Relaxed structures from a DFT study of Sn on Te's site in BiSbTe3 (P2/m)

They can include metastable forms and reference structures, such as a clean host or a free molecule. Learned potentials proposed many of the starting structures, and made any amorphous part.

A periodic cell (Bi10Sb10SnTe29, charge +1, atomic moments summing to 0.6 μB), relaxed in r2SCAN+rVV10:
50
Lattice="-7.5259 8.6777 0.0044 5.0161 4.3389 10.3884 2.5098 8.6777 -10.3928" pbc="T T T"
Bi -2.5 13.021 -8.421
Sb 1.308 10.845 -7.987
Te 0.003 8.626 -6.671
Te 0.017 13.024 -6.666
Te -3.795 15.147 -6.64
Sn 3.649 10.812 -6.104
Te 2.583 8.95 -4.022
Te -1.22 6.476 -3.793
Te -1.218 10.847 -3.805
Te 2.478 13.055 -3.821
Te -1.218 15.169 -3.777
Te -5.131 12.934 -3.723
Sb 1.319 10.899 -2.183
Bi -2.461 17.367 -2.153
Bi 5.069 13.004 -2.061
Sb 1.146 6.282 -2
Bi -2.451 8.685 -2.033
Sb -6.303 10.759 -2.047
Bi -2.504 12.989 -2.046
Sb 1.268 15.251 -1.948
Te 0.045 4.369 -0.141
Te -0.012 12.998 -0.052
Te 3.758 15.183 -0.061
Te -0.032 17.31 -0.057
Te 3.709 6.417 0.038
Te -3.763 6.507 -0.021
Te 0.011 8.651 -0.023
Te -3.773 10.807 -0.018
Te 3.759 10.824 -0.035
Sb -1.205 6.55 1.922
Sb -1.243 10.817 1.901
Bi 2.451 13.004 1.943
Bi 2.601 4.404 2.033
Bi 2.526 8.72 2.008
Sb 6.281 10.896 2.003
Sb -1.2 15.193 1.975
Bi -5.065 8.738 2.156
Te -2.405 8.631 3.633
Te 1.236 6.504 3.727
Te 5.119 8.663 3.666
Te 1.212 10.847 3.716
Te -2.411 12.975 3.656
Te 1.211 15.174 3.712
Te 3.8 6.472 6.568
Te -3.677 10.835 6.585
Te -0.118 8.686 6.67
Te -0.067 12.977 6.672
Bi 2.452 8.64 8.304
Sb -1.232 10.899 8.438
Te -2.498 12.988 10.358

A periodic cell (Bi10Sb10SnTe29, charge +1, atomic moments summing to 0.6 μB), relaxed in r2SCAN+rVV10:
50
Lattice="-7.5259 8.6777 0.0044 5.0161 4.3389 10.3884 2.5098 8.6777 -10.3928" pbc="T T T"
Bi -2.512 13.002 -8.369
Sb 1.267 10.827 -7.943
Te -0.019 8.607 -6.615
Te -0.003 13.003 -6.62
Te -3.806 15.135 -6.599
Sn 3.645 10.808 -6.085
Te 2.587 8.946 -4.004
Te -1.235 6.464 -3.755
Te -1.224 10.827 -3.766
Te 2.478 13.06 -3.798
Te -5.133 12.923 -3.689
Te -1.232 15.163 -3.737
Sb 1.334 10.896 -2.186
Bi -2.461 17.364 -2.115
Sb 1.141 6.265 -1.962
Bi -2.46 8.673 -1.986
Sb -6.309 10.75 -2.001
Bi -2.512 12.984 -2.009
Bi 5.064 12.994 -2.026
Sb 1.255 15.248 -1.894
Te 0.043 4.36 -0.095
Te -3.776 6.499 0.032
Te -0.004 8.638 0.034
Te -3.785 10.806 0.02
Te 3.753 10.818 0.007
Te -0.025 12.984 0.002
Te 3.735 15.161 -0.009
Te -0.033 17.307 -0.017
Te -0.003 21.665 0.003
Te 3.71 6.414 0.06
Sb -1.263 10.802 1.942
Sb -1.213 6.555 1.956
Bi 2.521 8.706 2.047
Bi 2.432 12.972 1.995
Sb -1.211 15.169 1.996
Bi 2.588 4.394 2.093
Sb 6.258 10.876 2.073
Bi -5.081 8.719 2.187
Te -2.424 8.623 3.668
Te 5.112 8.648 3.71
Te -2.415 12.971 3.696
Te 1.193 15.154 3.749
Te 1.222 6.497 3.773
Te 1.191 10.825 3.757
Te 3.788 6.471 6.618
Te -3.67 10.845 6.625
Te -0.127 8.675 6.723
Te -0.072 12.975 6.713
Bi 2.436 8.63 8.354
Sb -1.244 10.911 8.481

A periodic cell (Bi20Sb20SnTe59, charge +1, atomic moments summing to 0.6 μB), relaxed in r2SCAN+rVV10:
100
Lattice="10.0357 4.3389 -10.3972 -2.5098 13.0166 10.3928 12.5419 4.3389 10.384" pbc="T T T"
Te 7.516 4.268 -6.658
Sn 11.107 6.401 -6.059
Te 10.103 4.547 -3.95
Te 6.316 6.498 -3.783
Te 13.929 6.532 -3.81
Te 10.003 8.69 -3.798
Sb 8.81 6.568 -2.122
Bi 12.604 8.719 -2.111
Bi 5.029 4.285 -2.025
Sb 16.346 6.517 -2.027
Sb 8.77 10.947 -2.041
Te 11.296 6.504 -0.057
Te 11.271 10.851 -0.068
Te 3.769 2.14 -0.017
Te 7.536 4.337 -0.022
Te 7.519 8.645 -0.027
Te 15.04 8.665 -0.039
Te 7.519 12.991 -0.027
Te 3.752 6.464 0.06
Sb 13.803 6.47 1.935
Sb 13.818 10.796 1.94
Bi 10.05 4.339 1.968
Bi 2.613 4.437 1.954
Sb 6.358 6.528 1.976
Bi 10.041 8.662 1.965
Bi 17.517 8.672 1.985
Sb 6.285 10.818 1.979
Bi 10.02 13.001 1.971
Bi 17.535 13.007 1.959
Sb 13.783 15.111 2.03
Sb 6.295 15.207 1.968
Bi 2.502 8.715 2.053
Bi 10.019 17.436 2.25
Sb 21.358 10.829 2.379
Te 12.612 8.665 3.637
Te 5.096 13.003 3.649
Te 5.118 4.332 3.664
Te 1.192 6.469 3.727
Te 8.755 6.505 3.722
Te 16.224 6.492 3.704
Te 5.101 8.671 3.681
Te 8.729 10.831 3.702
Te 16.213 10.834 3.695
Te 12.604 12.985 3.654
Te 20.046 13.017 3.726
Te 8.735 15.156 3.745
Te 16.241 15.175 3.69
Te 12.655 17.331 3.667
Te 3.835 6.527 6.606
Te 11.375 6.509 6.632
Te 3.815 10.844 6.584
Te 11.368 10.836 6.64
Te 3.816 15.149 6.631
Te 11.37 15.178 6.607
Te 18.857 15.218 6.595
Te 7.495 4.342 6.712
Te 7.488 8.641 6.675
Te -0.099 8.687 6.681
Te 14.984 8.669 6.706
Te 7.454 12.991 6.673
Te 14.973 13 6.709
Te 14.983 17.348 6.679
Bi 2.498 8.698 8.326
Sb 6.256 10.771 8.313
Bi 2.456 12.977 8.328
Bi 10.042 13.009 8.34
Bi 17.586 13.054 8.27
Bi 10.096 17.4 8.28
Bi 17.551 17.385 8.324
Bi 10.093 4.354 8.386
Sb 6.327 6.502 8.443
Sb 13.79 6.515 8.402
Bi 10.058 8.657 8.368
Sb 13.726 10.768 8.444
Sb 6.184 15.012 8.423
Sb 13.789 15.158 8.359
Sb -1.294 10.918 8.485
Te 5 8.688 10.336
Te 5.052 13.06 10.264
Te 8.795 15.195 10.349
Te 8.766 6.494 10.354
Te 12.537 8.639 10.385
Te 8.774 10.838 10.354
Te 1.227 10.872 10.374
Te -2.48 13.004 10.396
Te 12.53 12.982 10.395
Te 16.296 15.147 10.379
Te 12.535 17.343 10.365
Te 16.326 19.513 10.382
Sb 11.315 10.829 12.331
Sb 3.814 15.249 12.328
Sb 11.292 15.178 12.346
Bi 7.557 13.032 12.378
Bi 15.044 17.349 12.391
Te 10.095 12.988 14.044
Te 10.095 17.336 14.043
Te 6.221 15.182 14.094
Te 13.712 15.192 14.128
Te 8.84 15.193 17.033
Te 12.434 17.349 17.08

A periodic cell (Bi10Sb10SnTe29, charge +2), relaxed in HSE06:
50
Lattice="-7.5259 8.6777 0.0044 5.0161 4.3389 10.3884 2.5098 8.6777 -10.3928" pbc="T T T"
Bi -2.537 12.995 -8.364
Sb 1.282 10.89 -7.826
Te -3.799 15.231 -6.684
Te -0.021 8.641 -6.613
Te -0.036 13.062 -6.604
Sn 3.51 10.954 -5.726
Te 2.496 8.909 -3.907
Te -1.212 6.456 -3.77
Te -1.197 10.847 -3.764
Te 2.486 12.977 -3.827
Te -5.15 12.922 -3.673
Te -1.218 15.213 -3.719
Bi -2.487 17.386 -2.154
Bi -2.427 8.685 -2.06
Sb 1.304 10.884 -2.062
Bi -2.475 13.01 -2.08
Bi 5.048 12.985 -2.054
Sb -6.259 10.771 -1.985
Sb 1.114 6.225 -1.942
Sb 1.232 15.395 -1.778
Te 0.007 4.347 -0.119
Te -3.75 10.822 -0.05
Te 0.003 8.657 0.005
Te 3.732 10.831 -0.011
Te -0.016 13.014 -0.028
Te 7.509 13.011 0.005
Te 3.744 15.236 -0.016
Te -0.043 17.319 -0.039
Te 3.701 6.404 0.079
Te -3.772 6.523 0.058
Bi -4.906 8.558 1.823
Sb -1.2 10.826 1.947
Bi 2.442 13.008 1.939
Bi 2.648 4.417 1.976
Sb -1.144 6.558 2.027
Bi 2.542 8.729 2.019
Sb 6.282 10.973 2.105
Sb -1.212 15.191 2.051
Te -2.372 8.644 3.617
Te 1.261 6.476 3.747
Te 5.12 8.671 3.678
Te 1.217 10.861 3.711
Te -2.404 12.981 3.671
Te 1.198 15.161 3.733
Te 3.814 6.439 6.585
Te -3.674 10.847 6.645
Te -0.143 8.722 6.748
Te -0.096 12.99 6.722
Bi 2.498 8.548 8.211
Sb -1.258 10.94 8.472

A periodic cell (Bi10Sb10SnTe29, charge +1, net moment 1 μB), relaxed in HSE06:
50
Lattice="-7.5259 8.6777 0.0044 5.0161 4.3389 10.3884 2.5098 8.6777 -10.3928" pbc="T T T"
Bi -2.539 12.964 -8.37
Sb 1.333 10.888 -7.872
Te -3.8 15.233 -6.686
Te 0.003 8.648 -6.623
Te -0.01 13.041 -6.625
Sn 3.606 10.934 -5.856
Te 2.521 12.894 -3.906
Te 2.466 8.76 -3.823
Te -1.208 10.839 -3.76
Te -1.206 6.489 -3.727
Te -5.136 12.983 -3.652
Te -1.235 15.208 -3.714
Sb 1.323 10.82 -2.128
Bi 5.072 12.945 -2.109
Bi -2.473 13.029 -2.067
Bi -2.459 8.7 -2.032
Sb -6.241 10.814 -1.953
Bi -2.584 17.249 -2.029
Sb 1.183 6.312 -1.906
Sb 1.264 15.425 -1.792
Te 0.036 4.369 -0.071
Te -0.003 17.345 -0.077
Te 3.728 6.463 -0.007
Te -0.015 8.679 0.022
Te -3.779 10.859 -0.023
Te 3.741 10.861 -0.032
Te -0.026 13.021 -0.001
Te 3.74 15.232 -0.022
Te -3.758 6.517 0.062
Bi -4.905 8.565 1.811
Sb -1.21 10.856 1.946
Bi 2.437 13.013 1.93
Sb -1.159 6.564 2.017
Bi 2.55 8.707 1.984
Sb -1.267 15.162 1.973
Sb 6.287 10.971 2.111
Bi 2.451 4.256 2.262
Te -2.391 8.656 3.623
Te 5.111 8.689 3.657
Te 1.209 10.858 3.689
Te -2.421 13.016 3.661
Te 1.16 15.157 3.7
Te 1.241 6.539 3.783
Te 3.833 6.474 6.598
Te -3.692 10.82 6.639
Te -0.103 8.725 6.747
Te -0.079 13.045 6.728
Bi 2.554 8.575 8.244
Sb -1.286 10.957 8.422
Te 5.006 4.335 10.363

A periodic cell (Bi10Sb10SnTe29, charge -1, net moment 1 μB), relaxed in HSE06:
50
Lattice="-7.5259 8.6777 0.0044 5.0161 4.3389 10.3884 2.5098 8.6777 -10.3928" pbc="T T T"
Bi -2.513 13.018 -8.415
Sb 1.377 10.883 -8.052
Te 0.083 8.668 -6.702
Te 0.058 13.028 -6.692
Te -3.811 15.144 -6.651
Sn 3.763 10.833 -6.261
Te 2.463 8.778 -3.799
Te -1.219 6.499 -3.725
Te -1.218 10.849 -3.745
Te -5.122 13.012 -3.69
Te 2.451 13.031 -3.713
Te -1.225 15.157 -3.728
Sb 1.273 10.84 -2.13
Sb 1.2 6.407 -1.998
Bi -2.519 8.7 -1.981
Sb -6.299 10.81 -2.04
Bi -2.524 13 -1.986
Bi 5.108 12.993 -2.031
Sb 1.315 15.193 -1.994
Bi -2.528 17.269 -2.04
Te 0.065 4.386 -0.077
Te -3.747 6.48 -0.062
Te -0.006 8.67 -0.002
Te -3.774 10.837 -0.001
Te 3.768 10.849 -0.011
Te -0.015 13.014 -0.006
Te -3.766 15.184 -0.05
Te 3.743 15.17 -0.047
Te 0.002 17.372 -0.031
Sb -1.259 6.541 1.909
Sb -1.277 10.862 1.906
Sb 6.299 10.877 1.942
Sb -1.267 15.182 1.926
Bi 2.509 8.7 2.009
Bi 2.497 13.031 1.971
Bi 2.411 4.304 2.28
Bi -5.09 8.768 2.262
Te -2.422 8.652 3.634
Te 5.117 8.676 3.624
Te -2.409 13.01 3.641
Te 1.207 10.853 3.683
Te 1.183 15.192 3.669
Te 1.169 6.559 3.752
Te 3.829 6.485 6.634
Te -3.708 10.839 6.625
Te -0.077 8.647 6.703
Te -0.067 13.027 6.703
Bi 2.498 8.696 8.4
Sb -1.278 10.862 8.382
Te -2.475 12.985 10.325

A periodic cell (Bi10Sb10SnTe29, charge -2), relaxed in HSE06:
50
Lattice="-7.5259 8.6777 0.0044 5.0161 4.3389 10.3884 2.5098 8.6777 -10.3928" pbc="T T T"
Bi -2.511 13.036 -8.419
Sb 1.449 10.901 -8.16
Te 0.104 8.654 -6.731
Te 0.091 13.041 -6.732
Te -3.815 15.181 -6.692
Sn 3.755 10.857 -6.246
Te -1.213 6.493 -3.723
Te 2.407 8.683 -3.732
Te -1.214 10.835 -3.748
Te -5.114 13.017 -3.681
Te 2.429 13.041 -3.698
Te -1.218 15.157 -3.746
Sb 1.253 10.826 -2.066
Sb 1.231 6.46 -1.999
Bi -2.539 8.685 -1.997
Sb -6.301 10.832 -2.018
Bi -2.504 13.003 -2.011
Bi 5.095 12.998 -2.048
Sb 1.33 15.177 -1.977
Bi -2.525 17.252 -2.034
Te -3.743 6.478 -0.067
Te -3.742 15.203 -0.072
Te 3.738 15.16 -0.056
Te 0.035 4.333 -0.019
Te 0.01 8.679 -0.029
Te -3.764 10.845 -0.02
Te 3.761 10.846 -0.032
Te 0.002 12.997 -0.028
Te 0.001 17.389 -0.044
Sb -1.274 6.526 1.927
Sb -1.26 10.873 1.925
Sb 6.311 10.891 1.924
Sb -1.266 15.181 1.936
Bi 2.491 8.677 1.996
Bi 2.538 13.033 1.969
Bi 2.383 4.238 2.227
Bi -5.09 8.848 2.218
Te -2.429 8.669 3.629
Te 5.117 8.658 3.603
Te -2.396 13.01 3.623
Te 1.163 6.533 3.72
Te 1.209 10.848 3.673
Te 1.208 15.196 3.664
Te 3.837 6.492 6.641
Te -3.706 10.846 6.608
Te -0.078 8.666 6.717
Te -0.072 13.038 6.708
Bi 2.512 8.719 8.429
Sb -1.3 10.834 8.37
Te -2.505 13.008 10.343

A periodic cell (Bi10Sb10SnTe29, charge +2), relaxed in DD-RSH-CAM:
50
Lattice="-7.5259 8.6777 0.0044 5.0161 4.3389 10.3884 2.5098 8.6777 -10.3928" pbc="T T T"
Bi -2.535 13.001 -8.356
Sb 1.288 10.887 -7.863
Te -3.784 15.237 -6.661
Te -0.015 8.65 -6.579
Te -0.023 13.062 -6.592
Sn 3.522 10.957 -5.744
Te 2.493 8.892 -3.914
Te -1.206 6.462 -3.794
Te -1.205 10.846 -3.782
Te 2.492 13 -3.837
Te -5.147 12.931 -3.694
Te -1.214 15.205 -3.738
Bi -2.498 17.372 -2.151
Bi -2.435 8.679 -2.072
Sb 1.299 10.884 -2.068
Bi -2.485 13.016 -2.088
Bi 5.045 12.992 -2.066
Sb -6.266 10.776 -1.993
Sb 1.13 6.249 -1.944
Sb 1.233 15.376 -1.796
Te 0.002 4.343 -0.111
Te 0.011 8.666 -0.004
Te -3.75 10.825 -0.046
Te 3.741 10.836 -0.011
Te -0.016 13.015 -0.031
Te 7.512 13.01 0.004
Te 3.756 15.239 -0.013
Te -0.042 17.323 -0.035
Te 3.701 6.406 0.073
Te -3.771 6.52 0.055
Bi -4.917 8.568 1.842
Bi 2.628 4.4 2
Sb -1.156 6.546 2.03
Bi 2.539 8.715 2.029
Sb -1.202 10.82 1.958
Bi 2.451 13.012 1.963
Sb 6.278 10.968 2.117
Sb -1.221 15.188 2.052
Te -2.383 8.642 3.63
Te 5.119 8.668 3.703
Te 1.227 10.862 3.736
Te -2.411 12.97 3.684
Te 1.263 6.465 3.778
Te 1.201 15.163 3.76
Te 3.809 6.449 6.565
Te -3.693 10.845 6.631
Te -0.137 8.723 6.731
Te -0.09 12.995 6.701
Bi 2.498 8.554 8.204
Sb -1.256 10.933 8.459

A periodic cell (Bi10Sb10SnTe29, charge +1, net moment 1 μB), relaxed in DD-RSH-CAM:
50
Lattice="-7.5259 8.6777 0.0044 5.0161 4.3389 10.3884 2.5098 8.6777 -10.3928" pbc="T T T"
Bi -2.538 12.974 -8.36
Sb 1.344 10.897 -7.924
Te -3.775 15.24 -6.673
Te 0.012 8.656 -6.596
Te 0.007 13.048 -6.613
Sn 3.606 10.955 -5.857
Te 2.513 12.928 -3.881
Te -1.202 6.498 -3.765
Te 2.439 8.734 -3.8
Te -1.215 10.838 -3.785
Te -5.128 12.995 -3.684
Te -1.222 15.206 -3.732
Bi -2.47 8.69 -2.056
Sb 1.295 10.824 -2.093
Bi -2.475 13.027 -2.079
Bi 5.055 12.957 -2.105
Sb -6.253 10.832 -1.97
Bi -2.579 17.258 -2.034
Sb 1.201 6.352 -1.926
Sb 1.262 15.388 -1.826
Te 0.007 17.342 -0.062
Te 0.03 4.361 -0.047
Te -3.768 6.514 0.05
Te 3.728 6.459 0
Te -0.003 8.683 0.001
Te -3.768 10.863 -0.025
Te 3.747 10.862 -0.022
Te -0.01 13.025 -0.019
Te 3.755 15.232 -0.012
Bi -4.909 8.571 1.821
Sb -1.172 6.533 2.02
Bi 2.533 8.684 2.002
Sb -1.213 10.86 1.962
Bi 2.451 13.022 1.966
Sb -1.269 15.165 1.989
Sb 6.285 10.961 2.106
Bi 2.438 4.233 2.258
Te -2.394 8.654 3.628
Te 5.107 8.673 3.675
Te 1.226 10.853 3.711
Te -2.432 13.005 3.673
Te 1.174 15.164 3.726
Te 1.242 6.515 3.813
Te 3.826 6.481 6.578
Te -3.726 10.82 6.621
Te -0.09 8.729 6.728
Te -0.084 13.05 6.709
Bi 2.563 8.582 8.246
Sb -1.29 10.935 8.409
Te 5.011 4.337 10.368

A periodic cell (Bi10Sb10SnTe29), relaxed in DD-RSH-CAM:
50
Lattice="-7.5259 8.6777 0.0044 5.0161 4.3389 10.3884 2.5098 8.6777 -10.3928" pbc="T T T"
Bi -2.502 13.019 -8.405
Sb 1.313 10.842 -8.014
Te 0.035 8.658 -6.662
Te 0.033 13.021 -6.659
Te -3.808 15.09 -6.611
Sn 3.739 10.769 -6.246
Te 2.614 9.033 -4.003
Te -1.223 6.505 -3.755
Te -1.231 10.866 -3.764
Te -5.123 12.966 -3.729
Te 2.454 13.119 -3.74
Te -1.238 15.148 -3.74
Sb 1.299 10.924 -2.19
Sb -6.307 10.766 -2.065
Bi -2.486 17.322 -2.086
Sb 1.172 6.315 -2.012
Bi -2.482 8.708 -1.98
Bi -2.539 12.997 -1.976
Bi 5.098 13.013 -2.028
Sb 1.28 15.201 -1.986
Te 0.08 4.41 -0.131
Te -3.74 6.462 -0.068
Te 3.758 15.174 -0.053
Te 3.715 6.438 0.031
Te -0.003 8.68 0.005
Te -3.791 10.817 0.011
Te 3.761 10.843 -0.007
Te -0.023 13.014 -0.017
Te -0.036 17.358 0.002
Sb -1.244 6.558 1.911
Sb -1.283 10.826 1.904
Bi 2.528 8.722 2.023
Sb 6.288 10.863 1.967
Bi 2.469 13.022 1.981
Sb -1.25 15.193 1.956
Bi 2.494 4.385 2.3
Bi -5.103 8.697 2.268
Te -2.423 8.633 3.655
Te 5.118 8.669 3.666
Te 1.205 10.861 3.715
Te -2.403 12.987 3.695
Te 1.19 15.193 3.702
Te 1.196 6.576 3.794
Te 3.801 6.472 6.598
Te -3.701 10.824 6.624
Te -0.093 8.651 6.674
Te -0.055 13 6.679
Bi 2.465 8.672 8.355
Sb -1.241 10.875 8.386
Te -2.48 12.981 10.341

A periodic cell (Bi10Sb10SnTe29, charge -1, net moment 1 μB), relaxed in DD-RSH-CAM:
50
Lattice="-7.5259 8.6777 0.0044 5.0161 4.3389 10.3884 2.5098 8.6777 -10.3928" pbc="T T T"
Bi -2.51 13.021 -8.406
Sb 1.39 10.885 -8.062
Te 0.08 8.662 -6.679
Te 0.059 13.032 -6.675
Te -3.801 15.141 -6.625
Sn 3.767 10.83 -6.226
Te -1.226 6.503 -3.75
Te 2.461 8.765 -3.806
Te -1.232 10.849 -3.77
Te -5.113 13.02 -3.715
Te 2.458 13.039 -3.723
Te -1.223 15.151 -3.747
Sb 1.264 10.843 -2.127
Sb 1.207 6.423 -2.01
Bi -2.519 8.693 -1.997
Sb -6.302 10.819 -2.041
Bi -2.525 13.002 -2
Bi 5.101 12.997 -2.043
Sb 1.307 15.196 -1.995
Bi -2.522 17.274 -2.047
Te 0.056 4.378 -0.068
Te -3.752 6.477 -0.066
Te -0.002 8.674 -0.01
Te -3.776 10.838 -0.007
Te 3.766 10.849 -0.014
Te -0.011 13.014 -0.013
Te -3.769 15.183 -0.049
Te 3.753 15.169 -0.041
Te 0.004 17.37 -0.028
Sb -1.259 6.531 1.913
Sb -1.273 10.858 1.917
Sb -1.264 15.178 1.931
Bi 2.506 8.694 2.019
Sb 6.303 10.878 1.952
Bi 2.497 13.032 1.987
Bi 2.405 4.297 2.278
Bi -5.093 8.769 2.261
Te 5.114 8.669 3.64
Te -2.424 8.65 3.651
Te 1.214 10.851 3.704
Te -2.41 13.003 3.657
Te 1.194 15.194 3.692
Te 1.175 6.558 3.776
Te 3.813 6.495 6.613
Te -3.724 10.838 6.606
Te -0.071 8.656 6.688
Te -0.067 13.029 6.688
Bi 2.503 8.691 8.388
Sb -1.276 10.86 8.375
Te -2.478 12.992 10.33

A periodic cell (Bi10Sb10SnTe29, charge -2), relaxed in DD-RSH-CAM:
50
Lattice="-7.5259 8.6777 0.0044 5.0161 4.3389 10.3884 2.5098 8.6777 -10.3928" pbc="T T T"
Bi -2.508 13.036 -8.41
Sb 1.453 10.897 -8.164
Te 0.102 8.645 -6.708
Te 0.093 13.038 -6.711
Te -3.801 15.177 -6.666
Sn 3.757 10.853 -6.217
Te 2.411 8.688 -3.751
Te -1.226 10.835 -3.774
Te -1.216 15.155 -3.765
Te -1.223 6.494 -3.749
Te -5.108 13.023 -3.703
Te 2.436 13.046 -3.714
Sb 1.248 10.831 -2.069
Bi 5.088 13.002 -2.061
Sb 1.233 6.468 -2.008
Bi -2.535 8.681 -2.011
Sb -6.303 10.835 -2.021
Bi -2.507 13.003 -2.023
Sb 1.321 15.183 -1.982
Bi -2.523 17.262 -2.044
Te -3.749 6.479 -0.073
Te -3.747 15.2 -0.069
Te 0.031 4.332 -0.016
Te 0.011 8.681 -0.032
Te -3.766 10.846 -0.021
Te 3.761 10.847 -0.032
Te 0.004 12.999 -0.03
Te 3.749 15.16 -0.047
Te 0.003 17.386 -0.041
Sb -1.274 6.52 1.929
Sb -1.256 10.866 1.934
Sb 6.315 10.888 1.932
Sb -1.26 15.18 1.941
Bi 2.491 8.674 2.006
Bi 2.535 13.034 1.985
Bi 2.387 4.241 2.235
Bi -5.09 8.839 2.222
Te -2.431 8.665 3.65
Te 5.112 8.655 3.618
Te -2.397 13.004 3.64
Te 1.171 6.532 3.746
Te 1.219 10.848 3.697
Te 1.22 15.196 3.689
Te 3.819 6.503 6.619
Te -3.728 10.841 6.585
Te -0.076 8.676 6.699
Te -0.072 13.04 6.69
Bi 2.512 8.712 8.412
Sb -1.298 10.837 8.36
Te -2.505 13.013 10.345

A periodic cell (Bi10Sb10SnTe29), relaxed in HSE06:
50
Lattice="-7.5259 8.6777 0.0044 5.0161 4.3389 10.3884 2.5098 8.6777 -10.3928" pbc="T T T"
Bi -2.498 13.009 -8.398
Sb 1.281 10.833 -7.991
Te 0.018 8.64 -6.69
Te 0.01 12.989 -6.661
Te -3.822 15.085 -6.646
Sn 3.723 10.789 -6.292
Te 2.682 9.13 -4.08
Te -1.234 6.486 -3.728
Te -1.224 10.867 -3.737
Te -5.129 12.934 -3.707
Te 2.44 13.158 -3.736
Te -1.243 15.155 -3.713
Sb 1.323 10.957 -2.257
Sb -6.311 10.752 -2.073
Bi -2.45 17.345 -2.086
Sb 1.149 6.259 -2.014
Bi 5.114 13.021 -1.993
Sb 1.289 15.21 -1.977
Bi -2.474 8.715 -1.94
Bi -2.536 12.998 -1.941
Te 0.079 4.405 -0.157
Te -3.729 6.456 -0.055
Te 3.74 15.16 -0.064
Te -0.022 8.663 0.045
Te -3.783 10.813 0.017
Te 3.755 10.838 0.005
Te -0.034 12.992 -0.005
Te -0.056 17.355 0.006
Te 3.706 6.419 0.058
Sb -1.238 6.592 1.898
Sb -1.287 10.829 1.878
Sb 6.271 10.847 1.932
Sb -1.251 15.191 1.945
Bi 2.541 8.743 2.024
Bi 2.468 13.014 1.969
Bi 2.534 4.433 2.284
Bi -5.105 8.696 2.281
Te -2.428 8.628 3.639
Te 5.121 8.676 3.644
Te 1.2 10.863 3.695
Te -2.395 12.997 3.69
Te 1.176 15.184 3.676
Te 1.201 6.587 3.773
Te 3.81 6.455 6.623
Te -0.1 8.633 6.694
Te -3.655 10.826 6.661
Te -0.053 12.984 6.704
Bi 2.446 8.678 8.375
Sb -1.239 10.888 8.416
Te -2.48 12.966 10.326

A periodic cell (Bi10Sb10SnTe29), relaxed in DD-RSH-CAM:
50
Lattice="-7.5259 8.6777 0.0044 5.0161 4.3389 10.3884 2.5098 8.6777 -10.3928" pbc="T T T"
Bi -2.499 13.013 -8.386
Sb 1.292 10.836 -8.004
Te 0.024 8.64 -6.66
Te 0.02 12.992 -6.64
Te -3.821 15.086 -6.611
Sn 3.733 10.793 -6.262
Te 2.648 9.083 -4.064
Te -1.232 6.492 -3.757
Te -1.232 10.868 -3.765
Te 2.444 13.153 -3.764
Te -5.13 12.946 -3.734
Te -1.242 15.153 -3.743
Sb 1.315 10.956 -2.249
Sb -6.313 10.761 -2.078
Bi -2.46 17.344 -2.096
Sb 1.156 6.277 -2.02
Bi -2.477 8.715 -1.953
Bi -2.538 12.999 -1.955
Bi 5.105 13.022 -2.011
Sb 1.287 15.207 -1.985
Te 0.076 4.394 -0.147
Te -3.733 6.459 -0.053
Te 3.747 15.162 -0.061
Te 3.709 6.429 0.049
Te -0.013 8.664 0.041
Te -3.791 10.813 0.016
Te 3.755 10.838 0.002
Te -0.032 12.995 -0.009
Te -0.051 17.354 0.004
Sb -1.237 6.579 1.901
Sb -1.284 10.825 1.884
Sb 6.271 10.849 1.942
Sb -1.249 15.187 1.949
Bi 2.542 8.739 2.037
Bi 2.473 13.013 1.984
Bi 2.525 4.428 2.276
Bi -5.103 8.697 2.281
Te -2.422 8.626 3.661
Te 5.128 8.67 3.673
Te 1.198 10.86 3.728
Te -2.392 12.993 3.707
Te 1.178 15.183 3.709
Te 1.204 6.588 3.803
Te 3.801 6.464 6.593
Te -3.661 10.83 6.626
Te -0.103 8.641 6.67
Te -0.052 12.988 6.682
Bi 2.452 8.676 8.365
Sb -1.238 10.888 8.41
Te -2.482 12.974 10.329
